DFT results

* I/Si(100)-(2×1) with I-Si-Si-I dimers, etch step (*Si)2(*SiI)SiI + HCl(g) → (*Si)2SiICl + *SiHI (HCl breaking the Si-Si dimer bond), A_cell = 1.18 nm²: transition-state theory on rev-vdW-DF2//r2SCAN+rVV10 (remark: r2SCAN+rVV10 missed its lab check on barriers; includes the strain of a crowded layer) base-10 logarithm of the reaction rate in s⁻¹ per unoccupied site, starting from the gaseous reactant at 1 Torr and 25 °C -32.6, base-10 logarithm of the reaction rate in s⁻¹ per unoccupied site, starting from the gaseous reactant at 1 Torr and 250 °C -17.5, base-10 logarithm of the reaction rate in s⁻¹ per unoccupied site, starting from the gaseous reactant at 1 Torr and 600 °C -9.4, log10(k/s⁻¹) for barrier crossing from the adsorbed state at 25 °C -26.9, log10(k/s⁻¹) for barrier crossing from the adsorbed state at 250 °C -10.7
* 4H-SiC(0001), with one H on each top Si atom, etch step (*C)3Si• + PF5(g) → (*C)3SiF + PF4(g) (the dangling bond taking F from PF5), 0.98 nm² cell: transition-state theory on RPBE//r2SCAN+rVV10 (remark: r2SCAN+rVV10 missed its lab check on barriers; on the hexagonally stacked one of this polytype's two terraces; semilocal DFT tends to lower or remove radicals' barriers) base-10 logarithm of the reaction rate in s⁻¹ per unoccupied site, starting from the gaseous reactant at 1 Torr and 25 °C -10.0, base-10 logarithm of the reaction rate in s⁻¹ per unoccupied site, starting from the gaseous reactant at 1 Torr and 250 °C -4.6, base-10 logarithm of the reaction rate in s⁻¹ per unoccupied site, starting from the gaseous reactant at 1 Torr and 600 °C -1.4
* a-Si3N4 surface model with 4.3 NH2 sites and 4.3 NH sites per nm², etch step (*N)SiF3 + HF(g) → *NH + SiF4(g) (HF breaking the last Si-N back bond, with a neighbouring group of the surface as the proton's relay; once the site has reacted with 2 HF), surface Si with pre-reaction bonds to F of 1.57, 1.58 and 1.59 Å and to N of 1.68 Å, of which the 1.68 Å one breaks, lateral cell area 1.16 nm²: transition-state theory on HSE06-D3(BJ)//r2SCAN+rVV10 (remark: r2SCAN+rVV10 missed its lab check on barriers; a higher saddle may lie on the way; its edge-sharing tetrahedra may be unusually reactive; one patch of a glass that a learned potential made; one site of one small amorphous model; the reference surface relaxed to a lower form; the surface is metastable, as it has a lower form) base-10 logarithm of the reaction rate in s⁻¹ per unoccupied site, starting from the gaseous reactant at 1 Torr and 250 °C 3.5, base-10 logarithm of the reaction rate in s⁻¹ per unoccupied site, starting from the gaseous reactant at 1 Torr and 600 °C 2.7, log10(k/s⁻¹) for barrier crossing from the adsorbed state at 25 °C 2.4, log10(k/s⁻¹) for barrier crossing from the adsorbed state at 250 °C 6.4, log10(k/s⁻¹) for barrier crossing from the adsorbed state at 600 °C 8.5
* α-cristobalite SiO2(101) slab with 4.9 single Si–OH groups per square nanometer of surface, reaction O-InMe2* + H2O2 → O-InMe(OMe)* + H2O (oxidant's insertion; following O-H* + InMe3 → O-InMe2* + CH4; the grafted In is bonded to one O and one OH of the surface), A_cell = 1.63 nm²: transition-state theory on rev-vdW-DF2//r2SCAN+rVV10 (remark: not checked against measurements; a higher saddle may lie on the way; other bonds change too) base-10 logarithm of the forward reaction rate (s⁻¹ per vacant site) for the gaseous reactant at 1 Torr and 100 °C 0.0, base-10 logarithm of the forward reaction rate (s⁻¹ per vacant site) for the gaseous reactant at 1 Torr and 200 °C 0.3, base-10 logarithm of the forward reaction rate (s⁻¹ per vacant site) for the gaseous reactant at 1 Torr and 300 °C 0.6, base-10 logarithm of the forward reaction rate (s⁻¹ per vacant site) for the gaseous reactant at 1 Torr and 400 °C 0.7, log10(k/s⁻¹) from the adsorbed state at 100 °C 2.2, log10(k/s⁻¹) from the adsorbed state at 200 °C 4.6
* mixed OH- and H-terminated Ge(100)-(2×1), one of each on every dimer, OH all on one side of the dimer row, reaction O-H* + AlMe3 → O-AlMe2* + CH4 (first ligand exchange), in-plane supercell area 1.28 nm²: transition-state theory on RPBE//r2SCAN+rVV10 (remark: r2SCAN+rVV10 missed its lab check on barriers) log₁₀ of the rate of crossing the barrier from the gas, per free site, in s⁻¹, at p = 1 Torr and T = 300 °C -2.4, log₁₀ of the rate of crossing the barrier from the gas, per free site, in s⁻¹, at p = 1 Torr and T = 400 °C -2.0, log10(k/s⁻¹) from the adsorbed state at 100 °C 7.0, log10(k/s⁻¹) from the adsorbed state at 200 °C 8.3, log10(k/s⁻¹) from the adsorbed state at 300 °C 9.1, log10(k/s⁻¹) from the adsorbed state at 400 °C 9.7
* Si0.5Ge0.5(100) with Si–Ge heterodimers capped by OH at Si and H at Ge, on alternate sides of the row, etch step (*GeH)(*Si)2Si(OH) + H2O(g) → (*Si)2Si(OH)2 + *GeH2 (H2O breaking the Si-Ge dimer bond), initial Si coordination: O at 1.66, Si at 2.35, Si at 2.37, Ge at 2.47 Å, lateral cell area 1.22 nm²: transition-state theory on rev-vdW-DF2//r2SCAN+rVV10 (remark: r2SCAN+rVV10 missed its lab check on barriers; one random arrangement of the alloy) log10 of the rate per vacant site in s⁻¹ for barrier crossing from the gas phase, 1 Torr and 25 °C -9.9, log10 of the rate per vacant site in s⁻¹ for barrier crossing from the gas phase, 1 Torr and 250 °C -4.7, log10 of the rate per vacant site in s⁻¹ for barrier crossing from the gas phase, 1 Torr and 600 °C -1.8, log10(k/s⁻¹) from the adsorbed state at 25 °C -8.8, log10(k/s⁻¹) from the adsorbed state at 250 °C 0.2, log10(k/s⁻¹) from the adsorbed state at 600 °C 4.9